First-principles data

crystal; space group; system; theory; remark; result
rhombohedral TiBaO₃; -; Nb atom occupying a Ba lattice site (Nb_{Ba}); r2SCAN with HSE06 band edges; such peaks were too low in GaN; emission peak if radiative (hole capture at charge +2) 1.54 eV
hexagonal MoTe₂; -; Ti interstitial defect (Tiᵢ); r2SCAN+rVV10 with HSE06 band edges; "a lower state may be missing; such peaks were too low in GaN"; emission peak if radiative (hole capture at charge +1) 0.70 eV
cristobalite-like GeSe₂; I4̄2d, no. 122; Mo interstitial defect (Moᵢ); r2SCAN+rVV10 with HSE06 band edges; "a lower state may be missing; such peaks were too low in GaN"; emission peak if radiative (hole capture at charge 0) 1.12 eV
Si2CN4; Aea2; Rh on Si's site; r2SCAN with HSE06 band edges; such peaks were too low in GaN; emission peak if radiative (electron capture at charge 0) 2.82 eV
rhombohedral perovskite AlLaO₃; -; Pt atom occupying a La lattice site (Pt_{La}); r2SCAN with HSE06 band edges; such peaks were too low in GaN; emission peak if radiative (electron capture at charge 0) 1.52 eV
B-Nb2O5; C2/c; vanadium (V, which isn't a vacancy) on Nb's site; r2SCAN with HSE06 band edges; "such peaks were too low in GaN; this method missed its lab check on levels"; emission peak if radiative (hole capture at charge -1) 2.12 eV
cubic La₂O₃; Ia3̄, no. 206; Nb atom occupying a La lattice site (Nb_{La}), 24d Wyckoff site with 6 oxygen neighbors, average site–O distance 2.45 Å; r2SCAN with HSE06 band edges; "a charge may not be stable; such peaks were too low in GaN"; emission peak if radiative (hole capture at charge +1) 2.94 eV
1T-HfS₂; P3̄m1, no. 164; Mn atom occupying a Hf lattice site (Mn_{Hf}); r2SCAN+rVV10 with HSE06 band edges; "such peaks were too low in GaN; this method missed its lab check on levels"; emission peak if radiative (hole capture at charge -1) 0.55 eV